Calculated properties

When Ni5Zr3Te6 (P3) is calculated with r²SCAN+rVV10, the density is 7.23 g/cm³ and the cohesive energy is 4.76 eV/atom.
We ran DFT-r2SCAN on Pd2CuGe (Fm-3m) and found that its density is 10.44 g/cm³, its energy above competing phases is 95 meV/atom, its cohesive energy is 4.29 eV/atom and its states at Fermi level is 0.40 per eV per atom.